the (101) Fe$_{3}$B$_{2}$ surface in P4/mbm (5.0 Å film) was studied in DFT-PBEsol, where its surface formation energy equals 3.21 J/m².
A neutral Mg antisite on the Zn site (8-fold site) in BaMg$_{6}$Zn$_{4}$ in P$\bar{6}$m2 (33-atom cell, from the pure elements) was studied in hybrid DFT (HSE06) (remark: doubtful: it includes the strain energy of another functional's geometry), where its formation enthalpy equals 0.52 eV.
A freestanding sheet of Janus SnSSe in P3m1 (1 layer) was studied in r2SCAN+D3(BJ) (remark: doubtful), where its E$_{vac}$ − E$_{CBM}$ equals 5.33 eV.
Within DFT (r2SCAN), the (010) surface of CsH2N in P21/m (10.4 Å film) is found to have an E$_{vac}$ − E$_{CBM}$ of 0.79 eV.
the (010) CaAg$_{2}$ZnF$_{8}$ surface in C2/m (10.3 Å film) was studied in HSE03, where its DOS near E$_{F}$ (about ±0.2 eV) equals 0.374 states/eV per atom.
Cu incorporated on the Ni sublattice (next to 3 Fe and 9 Ni) in Fe$_{3}$Co$_{3}$Ni$_{4}$ in P3m1 (25% Cu) was studied in WC, where its DOS near E$_{F}$ (about ±0.4 eV) equals 1.093 states/eV per atom, its degree of spin polarisation around E$_{F}$ equals -36.06 %, its net spin magnetisation per cell equals 13.6 μ_B and its largest on-site spin moment equals 2.264 μ_B.
A neutral Zr-site vacancy in ZrNbGe$_{2}$Sb$_{2}$ in P4mm (24-atom cell) was studied in DFT (r2SCAN), where its DOS near E$_{F}$ (about ±0.4 eV) equals 0.348 states/eV per atom.
Within HSE03, Ir incorporated on the Co sublattice in Co$_{2}$HfSi$_{2}$ in I4/mmm (1 in 10) is found to have a DOS near E$_{F}$ (about ±0.4 eV) of 0.314 states/eV per atom.
Within DFT-PBEsol, W$_{2}$Mo$_{2}$Co in Cm is found to have an aggregate compressional wave velocity V$_{P}$ of 5.459 km/s, a shear sound speed (polycrystalline) of 2.752 km/s and an elastic-constant Debye temperature T$_{D}$ of 375.4 K.
Within DFT-PBEsol, Si$_{6}$CSn$_{5}$ in C2 is found to have a heat of formation of 0.25 eV per atom.
A neutral Fe-site vacancy in TiMnFe$_{4}$ in F$\bar{4}$3m (24-atom cell) was studied in optB88-vdW, where its DOS near E$_{F}$ (about ±0.4 eV) equals 1.195 states/eV per atom, its degree of spin polarisation around E$_{F}$ equals 11.48 %, its net spin magnetisation per cell equals 34.09 μ_B and its largest on-site spin moment equals 3.248 μ_B.
Within DFT (r2SCAN), Sc$_{4}$Pt$_{3}$Ga in R$\bar{3}$m is found to have a heat of formation of -1.17 eV per atom.
Pb incorporated on the Sr sublattice (6-fold site) in Sr$_{2}$MoO$_{5}$ in C2/m (1 in 8) was studied in DSH, where its calculated maximum gap around the Fermi energy equals 5.731 eV and its calculated HOMO-LUMO gap equals 5.731 eV.
the (100) Ru$_{2}$CoNiAl$_{4}$ surface in I4/mmm (4.2 Å film) was studied in hybrid DFT (HSE06), where its work function Φ equals 4.79 eV.
Within DFT (r2SCAN), the (0001) Ru$_{4}$Rh$_{3}$ surface in P6$_{3}$/m (6.4 Å film) is found to have a work function Φ of 5.14 eV.
MgCd2HgTe4 in Pm was studied in DD-r2SCANH, where its calculated maximum gap around the Fermi energy equals 1.489 eV and its calculated HOMO-LUMO gap equals 1.489 eV.
Within DFT-PBEsol, the (101) GdFe$_{2}$B$_{2}$ surface in I4/mmm (6.7 Å film) is found to have a work function Φ of 4.62 eV.
Within DFT-PBEsol, KScTe4 in P4/nbm is found to have a B$_{0}$ of 32 GPa.
Within DFT-PBEsol, Co substituting for Ni in MoNiAl10 in R-3 (1 in 4) is found to have a DOS near E$_{F}$ (about ±0.4 eV) of 0.495 states/eV per atom.
the (101) SrBe$_{2}$N$_{2}$ surface in I4/mcm (8.9 Å film) was studied in DFT-PBEsol, where its calculated VBM–CBM gap equals 1.71 eV.
Pt$_{3}$ZnSb$_{2}$ in Cmcm was studied in r2SCAN+rVV10+SOC, where its DOS near E$_{F}$ (about ±0.4 eV) equals 0.363 states/eV per atom.
In incorporated on the Zn sublattice (site 6 of 7) in MgZn$_{7}$Se$_{2}$Te$_{6}$ in Cm (1 in 14) was studied in DFT-PBEsol (remark: doubtful: it relaxed to a cell whose proportions differ from the given one's by over 8%), where its substitutional energy equals 1.05 eV.
Within hybrid DFT (HSE06), the (11$\bar{2}$0) Cd$_{4}$S$_{3}$Te surface in R3m (4.2 Å film) is found to have a surface formation energy of 0.24 J/m².
Re incorporated on the Zn sublattice in Ag$_{2}$ZnSiO$_{4}$ in Pc (1 in 4) was studied in hybrid DFT (HSE06), where its calculated maximum gap around the Fermi energy equals 1.450 eV.